Crystal, Symmetry, System, Functional, Remark, Result
SnGe, P-3m1, -, BEEF-vdW, -, volume 31.0 Å³/atom
sodium silver chloride (NaAg4Cl5), #139, +1.5% uniaxial strain along [001], GFN1-xTB (tight binding), -, lowest optical phonon at the zone centre (negative if imaginary) 15.88 cm⁻¹
TiTaNbRh intermetallic, #216, -, PBEsol, -, density of states within about 0.2 eV of the Fermi level 0.889 states/eV per atom; shear modulus (Hill average) 80.15 GPa; Young's modulus (Hill average) 212.7 GPa; elastic constant C11 345.8 GPa; elastic constant C12 133.8 GPa; elastic constant C44 66.39 GPa
In2BP3, #119, -, PBEsol, -, calculated band gap 0.19 eV
AgAuN4Te2, #2, +0.75% uniaxial strain along [010], HSE06+D3, without LO-TO splitting, top optical phonon 2547 cm-1
La3Y3Hg3Mg2Al, #44, -, HSEsol, -, density of states within about 0.4 eV of the Fermi level 0.690 states/eV per atom
In4PAsSb2, Pmm2, -, PBEsol, -, elastic Debye temperature 218.6 K
AuCu5Ga2 intermetallic, #139, -, r2SCAN, -, phonon-limited resistivity at 300 K 7.0 μΩ cm